## TiTa<sub>3</sub>C<sub>3</sub> in R3m
DFT-LDA results
remark: without LO-TO splitting
highest-frequency Γ mode without LO–TO splitting: 711 cm⁻¹

## Cs4NaLiCo2F12 in R3m
r2SCAN meta-GGA results
mean atomic volume: 16 A^3/atom

## ordered Bi<sub>2</sub>S<sub>1.5</sub>Te<sub>1.5</sub>, As replacing S (As<sub>S</sub>) (3-fold site) in a sheet, 1 of 6 replaced
DFT (PBE) results
substitution energy E<sub>sub</sub>: 1.5 eV

## Cd4Te3Se in P-43m
DFT-LDA results
ρ<sub>calc</sub>: 5.985 g/cm^3
average distance from each atom to its closest neighbor: 2.691 Å
cell parameter a: 6.324 Å
average nearest-neighbor distance around Te (CN = 4): 2.772 Å
average nearest-neighbor distance around Se (CN = 4): 2.642 Å

## CsCl-type PtAl(1 1 0), 8.7 Å thin film
SevenNet-l3i5 (machine-learned potential) results
surface energy per unit area: 0.9 J/m2

## GeSb<sub>2</sub>Se<sub>2</sub>Te<sub>2</sub> in R3m, ultrathin sheet, number of layers: 1
DFT-LDA results
remark: doubtful
conduction band minimum below the vacuum level: 4.4 eV

## ordered Sc<sub>0.5</sub>In<sub>0.5</sub>N(0 1 0) in Pmmn, 6.9 Å thin film
r2SCAN meta-GGA results
calculated direct band gap: 2.142 eV

## Ga<sub>2</sub>AlAs<sub>3</sub> in I-4m2, Mg replacing Al (Mg<sub>Al</sub>), 1 of 5 replaced
DFT (PBE) results
substitution energy E<sub>sub</sub>: 0.7 eV

## Cr2Cl3Br3 in R3, sheet, 1 layer
DFT-LDA results
remark: doubtful: it includes the strain energy of another functional's geometry
E<sub>form</sub>: -1.1 eV atom⁻¹

## Y<sub>3</sub>Sc<sub>3</sub>FeSb<sub>2</sub> in Amm2
r2SCAN meta-GGA results
mean atomic volume: 24 A^3/atom

## SnSi<sub>2</sub>Ge<sub>3</sub> in P1, Ga replacing Si (Ga<sub>Si</sub>) (site 4 of 4), 1 of 12 replaced
DFT (PBEsol) results
cell parameter a: 4.034 Å
lattice parameter b: 8.128 Å
unit-cell edge length c: 9.085 Å
mean distance between the dopant and its 4 nearest neighbours: 2.474 Å
relative change in volume per atom: 0.129 %

## Co<sub>3</sub>NiSi<sub>8</sub> in Pmmm, Ga replacing Si (Ga<sub>Si</sub>) (next to 4 Co), 1 of 16 replaced
DFT (PBE) results
density of states within about 0.4 eV of the Fermi energy: 0.311 states/eV per atom